{"compound": "Hf2Rh5Ge", "space_group": "Pbam, no. 55", "method": "r²SCAN", "mean Bader basin volume (Hf) [Å³]": 11.7, "mean Bader basin volume (Rh) [Å³]": 16.7, "mean Bader basin volume (Ge) [Å³]": 13.6}
{"compound": "Li3LaSm2Se6", "space_group": "C2/m", "method": "r2SCAN shifted to the HSE06 gap", "refractive index at long wavelengths": 2.48, "electronic permittivity": 6.14, "refractive index at 589 nm": 2.67, "birefringence at long wavelengths": 0.104, "birefringence at 589 nm": 0.133, "onset of direct absorption at 1 per μm [eV]": 3.20}
{"compound": "LaAs2P3", "space_group": "P21/m, no. 11", "method": "r²SCAN", "mean Bader basin volume (La) [Å³]": 22.0, "mean Bader basin volume (As) [Å³]": 25.4, "mean Bader basin volume (P) [Å³]": 20.7}
{"compound": "Cu3NbTe3S", "space_group": "R3m, no. 160", "method": "r2SCAN+rVV10", "hole mass (in the ab plane) [m_e]": 0.35, "hole mass (along c) [m_e]": 0.77}
{"compound": "Sc2IrPd3Si4", "space_group": "P-4m2, no. 115", "method": "r²SCAN", "permittivity at 633 nm (ε1)": 3.8, "permittivity at 633 nm (ε2)": 20}
{"compound": "NiPt9Al2", "space_group": "P4/mmm", "method": "r²SCAN", "site moments (Ni) [μB]": 1.08}
{"compound": "Ba5Bi2OS", "space_group": "P4/mmm, no. 123", "method": "r2SCAN+rVV10", "bulk over shear modulus": 1.68, "longitudinal sound speed [km/s]": 3.41, "transverse sound speed [km/s]": 1.96, "mean sound speed [km/s]": 2.18, "Debye temperature [K]": 195, "minimum lattice thermal conductivity [W/(m K)]": 0.37}
{"compound": "BaSn(AsO4)2", "space_group": "P-3, no. 147", "method": "r2SCAN shifted to the HSE06 gap", "refractive index at 589 nm (across c)": 1.77, "refractive index at 589 nm (along c)": 1.79}